When GeIrS2 [P21/c, no. 14] is calculated with r²SCANh, the net moment is 0.00 μB per atom.
We ran DFT (r2SCAN) on Ag2Be6GaAlO10 [Pm] and found that its net moment is 0.00 μB per atom.
When Na4B5C5 [C2/m, no. 12] is calculated with DFT (r2SCAN), the net moment is 0.00 μB per atom.
When Nb9PS8 [P-6m2, no. 187] is calculated with DFT (r2SCAN), the net moment is 0.00 μB per atom.
We ran DFT (r2SCAN) on ZrInNCl [P-3m1, no. 164] and found that its net moment is 0.00 μB per atom.
When Se3S [P3121, no. 152] is calculated with r²SCAN+rVV10, the net moment is 0.00 μB per atom.
When LiNiBeSi [F-43m] is calculated with r²SCAN+rVV10, the net moment is 0.00 μB per atom.
When CdMgSb4 [F222, no. 22] is calculated with r²SCAN+rVV10, the net moment is 0.00 μB per atom.
We ran DFT (r2SCAN) on ScLi2Cs3F8 [P-3m1, no. 164] and found that its net moment is 0.00 μB per atom.
When Pd4Zn7MgO12 [P-4m2, no. 115] is calculated with DFT (r2SCAN), the net moment is 0.00 μB per atom.
We ran r²SCAN+U on CuZnF4 [C2/m] and found that its net moment is 0.00 μB per atom.
When ZrZnGa4Al10 [P4/mmm] is calculated with DFT (r2SCAN), the net moment is 0.00 μB per atom.
When Re4WVTa2 [R-3m, no. 166] is calculated with DFT (r2SCAN), the net moment is 0.00 μB per atom.
We ran DFT (r2SCAN) on AlCu2Tb [Fm-3m, no. 225] (remark: 4f moments left out) and found that its net moment is 0.00 μB per atom.
We ran DFT (r2SCAN) on Au2PtCa5 [Pbam, no. 55] and found that its net moment is 0.00 μB per atom.
We ran r²SCAN+rVV10 on Sn2In6Cd2AsP9 [P2, no. 3] and found that its net moment is 0.00 μB per atom.
We ran DFT (r2SCAN) on Tb7P2S6 [Fm-3m, no. 225] (remark: 4f moments left out) and found that its net moment is 0.00 μB per atom.
We ran hybrid DFT (HSE06) on BiDyNdO4Br [P4mm, no. 99] (remark: 4f moments left out) and found that its net moment is 0.00 μB per atom.
We ran DFT (r2SCAN) on TaNbWMo [F-43m] and found that its net moment is 0.00 μB per atom.
We ran DFT (PBEsol) on InTe [Fm-3m] and found that its net moment is 0.00 μB per atom.
We ran r²SCAN+rVV10 on VCs3Te4 [P213, no. 198] and found that its net moment is 0.00 μB per atom.
We ran DFT (r2SCAN) on Mn3N [P6322, no. 182] and found that its net moment is 0.00 μB per atom.
When vanadyl arsenate [Pnma, no. 62] is calculated with r²SCAN+U, the net moment is 0.00 μB per atom.
We ran DFT (r2SCAN) on Be3ZnTe4 [I212121, no. 24] and found that its net moment is 0.00 μB per atom.